According to r2SCAN+rVV10, monoclinic C₇H₆Cl₄N₂O₂ in Cc, monoclinic has a number of electrons in occupied 2p states per N atom of 3.7, an occupied N 2p band centre relative to the VBM of -6.04 eV, a number of electrons in occupied 3p states per Cl atom of 5.0 and an occupied Cl 3p band centre relative to the VBM of -3.33 eV.
At the r²SCAN level, tetragonal GdOs₂Al₂B in P4/mmm, tetragonal shows a number of electrons in occupied 3p states per Al atom of 2.1, a normalized first moment of the occupied Al 3p projected density of states about E_F of -3.34 eV, a number of electrons in occupied 2p states per B atom of 2.4 and a normalized first moment of the occupied B 2p projected density of states about E_F of -4.36 eV.
According to r²SCAN, La3NiGa10 in Pmmm has a number of electrons in occupied 5d states per La atom of 2.1, a normalized first moment of the occupied La 5d projected density of states about E_F of -2.22 eV, a number of electrons in occupied 4f states per La atom of 0.1, a normalized first moment of the occupied La 4f projected density of states about E_F of -1.60 eV, a number of electrons in occupied 3d states per Ni atom of 8.9 and a normalized first moment of the occupied Ni 3d projected density of states about E_F of -2.17 eV.
According to r²SCAN, orthorhombic YScPtCu in Amm2, orthorhombic has a number of electrons in occupied 3d states per Cu atom of 9.7 and a normalized first moment of the occupied Cu 3d projected density of states about E_F of -3.34 eV.
According to r2SCAN+rVV10, monoclinic Ag₂InSe₂S in Cc, monoclinic has a number of electrons in occupied 4d states per Ag atom of 9.7, a normalized first moment of the occupied Ag 4d projected density of states about E_F of -3.55 eV, a number of electrons in occupied 5s states per In atom of 1.0, a normalized first moment of the occupied In 5s projected density of states about E_F of -6.27 eV, a number of electrons in occupied 5p states per In atom of 1.6 and a number of electrons in occupied 4p states per Se atom of 4.6.
According to r²SCAN, orthorhombic Zr₆WRh₅ in Immm, orthorhombic has a number of electrons in occupied 4d states per Zr atom of 2.9, a normalized first moment of the occupied Zr 4d projected density of states about E_F of -2.84 eV, a number of electrons in occupied 5d states per W atom of 5.2, a normalized first moment of the occupied W 5d projected density of states about E_F of -1.82 eV, a number of electrons in occupied 4d states per Rh atom of 8.3 and a normalized first moment of the occupied Rh 4d projected density of states about E_F of -3.21 eV.
According to r²SCAN, Ti2NiZn in Pmma has a number of electrons in occupied 3d states per Ti atom of 3.1, a normalized first moment of the occupied Ti 3d projected density of states about E_F of -1.77 eV, a number of electrons in occupied 3d states per Ni atom of 8.8, a normalized first moment of the occupied Ni 3d projected density of states about E_F of -2.50 eV, a number of electrons in occupied 3d states per Zn atom of 9.9 and a normalized first moment of the occupied Zn 3d projected density of states about E_F of -7.39 eV.
At the r2SCAN+U level, orthorhombic MgNi₂O₄ in Pmmn, orthorhombic shows a number of electrons in occupied 3d states per Ni atom of 8.1, a normalized first moment of the occupied Ni 3d projected density of states about E_F of -3.89 eV, a number of electrons in occupied 2p states per O atom of 5.1 and a normalized first moment of the occupied O 2p projected density of states about E_F of -3.81 eV.